1. Ca4NH5 (R-3m): r2SCAN+rVV10 ΔEf -0.76 eV atom⁻¹
2. Gd4Ga2O9 (P21/c): DFT-r2SCAN ΔEf -3.19 eV atom⁻¹
3. SnCuDy (P63mc): DFT-r2SCAN ΔEf -0.68 eV atom⁻¹
4. trigonal Te (P3121): r2SCAN+rVV10 ΔEf 0.00 eV atom⁻¹; vs measured: Te (amorphous): formation enthalpy = 2.7 kcal/mol, or 0.117 eV/atom (298 K, amorphous precipitate)
5. frankdicksonite (BaF2): DFT-r2SCAN ΔEf -4.18 eV atom⁻¹; vs measured: formation enthalpy = -4.147 eV/atom (single crystal, 298 K)
6. RuCo3Ca6O12 (R32): r2SCAN+U ΔEf -2.37 eV atom⁻¹
7. Ti4GeN3 (P63/mmc): DFT-r2SCAN ΔEf -1.62 eV atom⁻¹
8. Mg6Fe23 (Fm-3m): DFT-r2SCAN ΔEf 0.10 eV atom⁻¹
9. Pr2Fe2Si2C (C2/m): DFT-r2SCAN ΔEf -0.51 eV atom⁻¹
10. SnZnF6 (R-3): r2SCAN+rVV10 ΔEf -2.73 eV atom⁻¹
11. ZnMn2N (Cmcm), non-spin-polarized: DFT-r2SCAN ΔEf 0.17 eV atom⁻¹
12. Zr2MgO5 (Cmcm): DFT-r2SCAN ΔEf -3.50 eV atom⁻¹
13. AlReFe2 (P4/mmm): DFT-r2SCAN ΔEf -0.14 eV atom⁻¹
14. YCuTe2 (P2/m): DFT-r2SCAN ΔEf -1.06 eV atom⁻¹
15. CrNa3F6 (P21/c): r2SCAN+U ΔEf -3.08 eV atom⁻¹
16. Ti4MgN5 (C2/m): DFT-r2SCAN ΔEf -1.80 eV atom⁻¹
17. CrBaF5 (P212121): r2SCAN+U ΔEf -3.62 eV atom⁻¹
18. Ni12Fe3Ge (P4/mmm): DFT-r2SCAN ΔEf -0.15 eV atom⁻¹
19. CoFeP (Pnma): DFT-r2SCAN ΔEf -0.43 eV atom⁻¹
20. spinel Mg2GeO4: r2SCANh ΔEf -2.58 eV atom⁻¹
21. Ti3C2N (Immm): DFT-r2SCAN ΔEf -1.34 eV atom⁻¹
22. Cs3Mg2F7 (I4/mmm): DFT-r2SCAN ΔEf -3.39 eV atom⁻¹
23. Ta2AuAl3 (P63/mmc): DFT-r2SCAN ΔEf -0.43 eV atom⁻¹
24. Ni5Si (Cmmm): r2SCAN+rVV10 ΔEf -0.27 eV atom⁻¹